Computed values

We ran PBEsol on Mg₃Zn₃S₅Se (#8) and found that its lowest optical phonon at the zone centre (negative if imaginary) is 67.25 cm⁻¹.
When BaSr₂Pd(0 0 1) (#63) (t_film = 15.5 Å) is calculated with HSE06 (remark: doubtful: it includes the strain energy of another functional's geometry), the surface energy is 0.33 J/m².
When CoNiAl₂ (#123) is calculated with r2SCAN, the density of states within about 0.4 eV of the Fermi level is 0.372 states/eV per atom, the spin polarisation near the Fermi level is 21.21 % and the largest spin moment on one atom is 0.770 μB.
When Au incorporated on the Ag sublattice in Ag₂ZnIn (#139) (1 out of 16) is calculated with r²SCAN+D4+SOC, the density of states within about 0.4 eV of the Fermi level is 0.276 states/eV per atom.
When Zr₃Fe (#63) is calculated with PBEsol, the density of states within about 0.2 eV of the Fermi level is 1.155 states/eV per atom.
We ran HSE06 on Fr₂MgF₄(1 0 0) (#139) (t_film = 4.2 Å) and found that its electron affinity is 0.99 eV.
When Ti₈N₃O₂ (#12) is calculated with MACE-MPA-0 (machine-learned potential), the bulk modulus is 174 GPa.
We ran r2SCAN on a neutral missing P atom (site 4 of 6) in InAl₂P₃ (#156) (pure-element reservoirs, 48-atom supercell) (remark: doubtful) and found that its defect formation energy is 2.70 eV.
We ran HSE06 on Te incorporated on the P sublattice in CsMg₄PAs₂ (#123) (1 out of 4) and found that its computed widest gap near the Fermi level is 1.646 eV and its computed gap between filled and empty levels is 0.000 eV.
When Ta4GaTe2Se2S4 (Imm2) is calculated with HSE06, the computed band gap is 0.00 eV.
When Ti₃Ta(1 0 0) (#44) (t_film = 4.2 Å) is calculated with PBEsol, the work function is 3.56 eV.
When RhPt₂Ge₄(0 1 0) (#12) (t_film = 8.4 Å) is calculated with SevenNet-0 (machine-learned potential), the surface energy is 0.87 J/m².
When Cs₃H₂F(0 0 1) (#71) (t_film = 19.6 Å) is calculated with LDA, the electron affinity is 1.17 eV.
When a neutral missing O atom (next to 2 Ti and 1 V) in Ti₄VO₈ (#12) (26-atom supercell) is calculated with r²SCAN+rVV10, the density of states within about 0.4 eV of the Fermi level is 0.355 states/eV per atom, the spin polarisation near the Fermi level is 8.41 %, the net spin moment of the cell is 4.49 μB and the largest spin moment on one atom is 1.778 μB.
We ran PBEsol on Ga incorporated on the Ir sublattice in VIr₃ (#221) (1 out of 24) and found that its density of states within about 0.4 eV of the Fermi level is 0.715 states/eV per atom.
When Y3Pd2 (P4/mbm) is calculated with SevenNet-l3i5 (machine-learned potential) (remark: without LO-TO splitting), the top optical phonon is 138 cm⁻¹.